According to MS2, VCo (P4/nmm, tetragonal) has a mean density of states in a window of roughly ±0.2 eV centred on E_F of 0.899 states/eV per atom, an average v_F of 2.615 10⁵ m/s, a spin polarization near the Fermi level of -13.79 % and a max. atomic spin moment m_s of 1.424 Bohr magnetons.
At the r2SCAN+rVV10 level, HfCr2N (Cmmm, orthorhombic) shows a mean density of states in a window of roughly ±0.2 eV centred on E_F of 0.816 states/eV per atom and an average v_F of 2.368 10⁵ m/s.
At the r²SCAN level, La4AsP2Se (P2/m, monoclinic) shows a mean density of states in a window of roughly ±0.2 eV centred on E_F of 0.273 states/eV per atom.
At the LDA level, CuAg4Zn4 (I4/mmm, tetragonal) (at the lattice parameters of AuAg4Zn4) shows a mean density of states in a window of roughly ±0.2 eV centred on E_F of 0.304 states/eV per atom.
At the TM level, Hf4TiAl3 (Fmmm, orthorhombic) shows a mean density of states in a window of roughly ±0.2 eV centred on E_F of 1.004 states/eV per atom.
According to vdW-DF-cx, ditantalum boride (I4/mcm, tetragonal) (+1.5% uniaxial deformation along [100]) has a mean density of states in a window of roughly ±0.2 eV centred on E_F of 0.475 states/eV per atom.
At the PBEsol level, HfZr3Mo2Si4 (Amm2, orthorhombic) (under biaxial strain of +2% in the (001) plane, other dimensions fixed) shows a mean density of states in a window of roughly ±0.2 eV centred on E_F of 0.377 states/eV per atom, an E_strained − E_unstrained of 16.34 meV per atom and an average in-plane stress (tensile positive) of 7.472 GPa.
According to LDA, TiPt3Au2 (Cmmm, orthorhombic) has a mean density of states in a window of roughly ±0.2 eV centred on E_F of 0.471 states/eV per atom.